Simulation summary

GGA-PBEsol predicts that quartz-type GeO2 has a calculated bandgap of 3.37 eV. As measured, it has a band gap of 6.6 eV (hexagonal, quartz type).

SCAN gives Sn4S5Te3 (space group R3m) a calculated bandgap of 0.00 eV.

PBE+D3(BJ) gives a sheet of WMoO4 (space group Cm) (5 layers) a calculated bandgap of 0.84 eV.

WC predicts that the (10-10) surface of wurtzite MgS (space group P63mc, hexagonal) (d_slab = 13.9 Å) has a calculated bandgap of 3.07 eV.

HSE06@PBE gives YAgSe2 (space group P3m1, trigonal) a calculated bandgap of 2.63 eV.

PBE+D3(BJ) gives the (100) surface of Ba2CaB2O6 (space group C2/m, monoclinic) (d_slab = 12.6 Å) a calculated bandgap of 2.96 eV.

GGA-PBEsol gives the (010) surface of arsenopyrite FeAsS (d_slab = 14.0 Å) (remark: doubtful: the gap is so narrow that the bands may be crossed or inverted) a calculated bandgap of 0.02 eV. Experiment gives bulk FeAsS (P21/c) a band gap of 0.78 eV.

revPBE gives CuCdSn2O6 (space group R3) a calculated bandgap of 0.00 eV.

r2SCAN+rVV10 gives the (11-20) surface of ordered Ga0.5Al0.5Sb (space group P3m1, trigonal) (d_slab = 8.8 Å) a calculated bandgap of 1.16 eV.

r²SCAN predicts that the (100) surface of RuNiGeSi (space group P21, monoclinic) (d_slab = 4.7 Å) has a calculated bandgap of 0.00 eV.

GGA-PBE predicts that ordered Sn0.75Ge0.25Sb (space group P-3m1, trigonal) has a calculated bandgap of 0.00 eV.

AM05 predicts that ordered Zn0.5Hg0.5B2CSi (space group Pm, monoclinic) has a calculated bandgap of 0.00 eV.